With r2SCAN on r2SCAN+rVV10 geometries, we obtain for a free-standing wurtzite (P6_3mc) ZnO(0001) slab with 7 cation layers (2×2 cell, with 2 × (OH⁻ added on the positive face and H⁺ added on the negative face), doped with 1 Mg for Zn per 36 Å² cell, dopants in the outermost cation layer at the polarization's negative face) (remark: not checked against measurements) a solution energy (taking up rock-salt MgO and giving off wurtzite ZnO) of 0.215 eV per Mg.
With LDA on r2SCAN+rVV10 geometries, we obtain for a free-standing α-Al2O3(01-12) slab (corundum, R-3c) with 8 cation layers (indexed on a 4.8 × 4.8 × 13.0 Å cell, 2×2 cell, bare, doped with 2 Mg for Al and 1 O vacancy per 97 Å² cell, dopants in the second cation layer) (remark: not checked against measurements; includes a move of the O vacancy to the surface) a solution energy (taking up rock-salt MgO and giving off corundum) of 0.716 eV per Mg and a change on doping in the vacuum-level step (face near the dopants minus far face) of -0.18 eV.
Calculations on a free-standing (100) film of 6 cation layers cut from β (C2/m) Ga2O3 (indexed on a 12.2 × 3.0 × 5.8 Å cell, 2×1 cell, bare, doped with 2 Mg for Ga and 1 O vacancy per 35 Å² cell, dopants in the second cation layer) with r2SCAN on r2SCAN+rVV10 geometries (remark: not checked against measurements) yield a solution energy (taking up rock-salt MgO and giving off β-Ga2O3) of 0.861 eV per Mg and a change on doping in the vacuum-level step (face near the dopants minus far face) of -0.45 eV.
Calculations on a Pca2_1 HfO2 (001) slab in vacuum (6 cation layers) (polar axis c, 1×2 cell, with 2 × (OH⁻ added on the positive face and H⁺ added on the negative face), doped with 1 Mg for Hf and 1 O vacancy per 52 Å² cell, dopants in the middle layers) with one-shot HSE06 on r2SCAN+rVV10 orbitals and geometries (remark: not checked against measurements; the doped film is only metastable; includes a lasting rearrangement of the host; includes a rearrangement of a face) yield a solution energy (taking up rock-salt MgO and giving off monoclinic HfO2) of 0.266 eV per Mg.
With r2SCAN on r2SCAN+rVV10 geometries, we obtain for a Pca2_1 Hf0.5Zr0.5O2 (001) slab in vacuum (6 cation layers) (polar axis c, Hf and Zr in alternate planes, 1×2 cell, with 2 × (OH⁻ added on the positive face and H⁺ added on the negative face), doped with 1 Mg for Hf and 1 O vacancy per 53 Å² cell, dopants in the outermost cation layer at the polarization's positive face) (remark: not checked against measurements) a solution energy (taking up rock-salt MgO and giving off monoclinic HfO2) of 0.232 eV per Mg.